Calculated properties

When Ti6CuGa2 in P-62m is calculated with DFT-HSE06, the density of states within about 0.2 eV of the Fermi level is 0.677 states/eV per atom.
When a (110)-oriented film of Hf2NbGa (about 7 Å thick, with zinc in place of the outermost gallium) is calculated with DFT-r2SCAN (remark: doubtful), the density of states within about 0.2 eV of the Fermi level is 0.953 states/eV per atom.
When AgAl3 in P4/nmm is calculated with mBEEF, the density of states within about 0.2 eV of the Fermi level is 0.339 states/eV per atom.
When TiRuRhAl(110) in F-43m (film thickness 6.4 Å) is calculated with DFT-HSE06, the density of states within about 0.2 eV of the Fermi level is 0.337 states/eV per atom.
When the (001) surface of SrIrIn2Ga2 in Pmma (14.5 Å film) is calculated with DFT-r2SCAN, the density of states within about 0.2 eV of the Fermi level is 0.457 states/eV per atom.
We ran GAM on Ga2Al(001) in P4/mmm (film thickness 6.1 Å) and found that its density of states within about 0.2 eV of the Fermi level is 0.379 states/eV per atom.
We ran DFT-r2SCAN on the (10-10) surface of Ca3AuIn3Ge2 in P-62m (6.3 Å film) and found that its density of states within about 0.2 eV of the Fermi level is 0.745 states/eV per atom.
We ran DFT (LDA) on the (101) surface of YGa6 in P4/nbm (11.6 Å film) (remark: doubtful) and found that its density of states within about 0.2 eV of the Fermi level is 0.309 states/eV per atom.
We ran HSEsol on MgPd5Al4(110) in P4/mmm (film thickness 6.4 Å) and found that its density of states within about 0.2 eV of the Fermi level is 0.305 states/eV per atom.
When NpSi(001) in Cmcm (film thickness 17.0 Å) is calculated with DFT-r2SCAN, the density of states within about 0.2 eV of the Fermi level is 1.765 states/eV per atom.
We ran DFT-HSE06 on D019 WIr3(10-10) (film thickness 14.3 Å) (remark: doubtful) and found that its density of states within about 0.2 eV of the Fermi level is 0.517 states/eV per atom.
When Sc4RuAg3(110) in P4/mmm (film thickness 11.5 Å) is calculated with SOGGA, the density of states within about 0.2 eV of the Fermi level is 0.898 states/eV per atom.
We ran optPBE-vdW on Mg4RhAu2Ag(11-20) in R-3m (film thickness 9.1 Å) (remark: doubtful) and found that its density of states within about 0.2 eV of the Fermi level is 0.458 states/eV per atom.
When Sr2CaMg3(110) in P4/mmm (film thickness 5.7 Å) is calculated with DFT-PBEsol, the density of states within about 0.2 eV of the Fermi level is 0.978 states/eV per atom.
When Ti5Rh4Pd in P4/mmm is calculated with SOGGA, the density of states within about 0.2 eV of the Fermi level is 1.212 states/eV per atom.
When CaCu3(11-20) in R-3m (film thickness 6.2 Å) is calculated with optB88-vdW (remark: doubtful), the density of states within about 0.2 eV of the Fermi level is 0.377 states/eV per atom.
We ran PBEsol+SOC on the (001) surface of MgHfSb in P4/nmm (7.3 Å film) (remark: doubtful) and found that its density of states within about 0.2 eV of the Fermi level is 0.345 states/eV per atom.
We ran DFT-r2SCAN on the (010) surface of Hf3Ti2TaN6 in C2/m (14.0 Å film) and found that its density of states within about 0.2 eV of the Fermi level is 0.416 states/eV per atom.
We ran rev-vdW-DF2 on a sheet of PtNb2Se6 in C2/m (2 layers) and found that its density of states within about 0.2 eV of the Fermi level is 0.208 states/eV per atom.
When the (010) surface of Ca2PdAu in P21/m (8.9 Å film) is calculated with DFT-PBEsol, the density of states within about 0.2 eV of the Fermi level is 0.491 states/eV per atom.
We ran DFT-PBEsol on a (110)-oriented film of Ta2W (~9 Å thick ({611} of the parent cubic lattice)) and found that its density of states within about 0.2 eV of the Fermi level is 1.007 states/eV per atom.
When Sc3RhAu2 in P4/mmm is calculated with HSE12s+SOC (remark: doubtful), the density of states within about 0.2 eV of the Fermi level is 0.449 states/eV per atom.
When Pd3NiCu2 in P4/mmm is calculated with HISS, the density of states within about 0.2 eV of the Fermi level is 0.257 states/eV per atom, the spin polarisation near the Fermi level is -35.70 % and the largest spin moment on one atom is 1.022 μB.
We ran optPBE-vdW on AuCrTe2 in R-3m and found that its density of states within about 0.2 eV of the Fermi level is 0.199 states/eV per atom, its mean Fermi velocity is 3.127 10⁵ m/s, its spin polarisation near the Fermi level is 17.74 % and its largest spin moment on one atom is 2.915 μB.
When the (110) surface of V8Mo3 in C2/m (7.9 Å film) is calculated with DFT-r2SCAN, the density of states within about 0.2 eV of the Fermi level is 1.101 states/eV per atom.
When a sheet of RuS in P4/nmm (2 layers) is calculated with DFT (LDA), the density of states within about 0.2 eV of the Fermi level is 0.308 states/eV per atom.
We ran DFT-r2SCAN on NbCoP(10-10) in P-62m (film thickness 5.2 Å) and found that its density of states within about 0.2 eV of the Fermi level is 1.243 states/eV per atom.
When the (001) surface of TiNb4C4 in I4/m (8.9 Å film) is calculated with r2SCAN+SOC (remark: doubtful), the density of states within about 0.2 eV of the Fermi level is 0.330 states/eV per atom.
When Mg4Au3Ga(110) in P4/mmm (film thickness 9.3 Å) is calculated with DFT-HSE06 (remark: doubtful), the density of states within about 0.2 eV of the Fermi level is 0.268 states/eV per atom.
When Mg5Rh6Bi(010) in Cmmm (film thickness 6.6 Å) is calculated with DFT-r2SCAN, the density of states within about 0.2 eV of the Fermi level is 0.620 states/eV per atom.
We ran DFT-r2SCAN on Y4Sc3(101) in I4/mmm (film thickness 13.6 Å) and found that its density of states within about 0.2 eV of the Fermi level is 1.671 states/eV per atom.
When a (11-20) film of TiCoAl2 (about 8 Å thick (on the ordered crystal's own axes), with Ge for the outermost Al) is calculated with DFT-PBEsol, the density of states within about 0.2 eV of the Fermi level is 1.041 states/eV per atom, the spin polarisation near the Fermi level is -22.83 % and the largest spin moment on one atom is 1.177 μB.